Calculated properties

| Crystal | Space group | Case | Theory | Remark | E_surf [J m⁻²] |
|---|---|---|---|---|---|
| HfNbCoSi2 | C2/m | (010) surface, 3.8 Å film | MACE-MPA-0 (machine-learned potential) | - | 2.24 |
| V2RhPd2 | I4/mmm | (101) surface, 8.0 Å film | MACE-MPA-0 (machine-learned potential) | - | 2.10 |
| GaCu4Pt | P-3m1 | (10-10) surface, 7.2 Å thick layer | SG4 | doubtful: it includes the strain energy of another functional's geometry | 1.32 |
| CuNiRu2 | P4/mmm | (110) surface, 7.2 Å thick layer | DFT-PBEsol | - | 2.80 |
| NiPrGe2 | Cmcm | (001) surface, 4.2 Å thick layer | DFT-PBEsol | - | 1.31 |
| Cr8V | I4/mmm | (110) surface, 12.0 Å thick layer | hybrid DFT (HSE06) | doubtful: it includes the strain energy of another functional's geometry | 3.85 |
| MgPt5Ag2 | I4/mmm | (100) surface, 9.8 Å film | hybrid DFT (HSE06) | doubtful: it includes the strain energy of another functional's geometry | 1.58 |
| MgIr2In | Fm-3m | (110) surface, 6.7 Å film | MACE-MPA-0 (machine-learned potential) | - | 1.57 |
| CuPtLa2Ge4 | Amm2 | (010) surface, 10.9 Å thick layer | r2SCAN+SOC | doubtful: it includes the strain energy of another functional's geometry | 1.17 |
| PtCs2H4 | P42/mnm | (100) surface, 12.2 Å thick layer | PET-OMAD-S+D3(BJ) (machine-learned potential) | - | 0.33 |
| ordered PbSe0.6Te0.4 | Immm | (010) surface, 9.4 Å thick layer | hybrid DFT (HSE06) | - | 0.20 |
| ordered CdS0.8Se0.2 | I-4 | (100) surface, 9.3 Å thick layer | r2SCAN+rVV10 | - | 0.92 |
| MnNi5Zn6 | Immm | (001) surface, 11.3 Å film | hybrid DFT (HSE06) | doubtful: it includes the strain energy of another functional's geometry | 1.57 |
| ordered CoGe0.2Si0.8 | P4/m | (110) surface, 13.6 Å thick layer | hybrid DFT (HSE06) | doubtful: it includes the strain energy of another functional's geometry | 0.80 |
| SrB2C2 | I4/mcm | (100) surface, 10.8 Å film | LAK | doubtful: it includes the strain energy of another functional's geometry | 1.82 |
| Pd7Mo | I4/mmm | (100) surface, 5.8 Å thick layer | MEAM (force field) | - | 1.83 |